Computed values

At the PET-OMAD corrected by PBEsol, by classical dynamics level, magnesium metavanadate (space group No. 139) (temperature: 800) shows an average linear CTE (300–800 K, MD with a DFT-corrected MLIP) of -16.6 ppm/°C.